formula & symmetry & system & method & remark & result \\
\hline
rocksalt cadmium(II) selenide & - & +2% (001) biaxial strain, out-of-plane dimension fixed & AM05 & - & density of electronic states g(E) within roughly 0.2 eV on either side of the Fermi level 0.315 states/eV per atom; average Fermi velocity 3.969 10⁵ m/s \\
orthorhombic ordered Mg$_{0.4}$Cd$_{0.6}$S & Imm2, no. 44 & (100) biaxial strain, ε = +1% & r2SCAN+D3(BJ)-ATM & - & mean atomic volume 24 Å3/atom \\
tetragonal Mg$_{4}$PdAg & P4/mmm, no. 123 & - & HSE06 & - & mean atomic volume 19 Å3/atom \\
rhombohedral Ni$_{6}$InSn$_{5}$ & R32, no. 155 & - & BEEF-vdW & - & density of electronic states g(E) within roughly 0.4 eV on either side of the Fermi level 0.551 states/eV per atom \\
monoclinic MgY$_{4}$Se$_{7}$ & Cm, no. 8 & - & r2SCAN & - & lowest Γ-point phonon frequency excluding acoustic modes (imaginary reported as negative) 23.50 cm^-1; ⟨ε$_{∞}$⟩ 7.175; directionally averaged long-wavelength refractive index 2.679 \\
rhombohedral ordered IrPTe$_{0.75}$S$_{0.25}$ & R3, no. 146 & (0001) biaxial strain, ε = +1.5% & HSE06 & without LO-TO splitting & top zone-centre optical mode 407 cm^-1 \\
CsRbV2N4 & F-43m & - & r2SCAN & without LO-TO splitting & top zone-centre optical mode 1061 cm^-1 \\
monoclinic VH$_{4}$O$_{2}$Cl$_{2}$ & C2/m, no. 12 & - & LDA+U & not the ground state & magnetic moment 0.3 μB per atom \\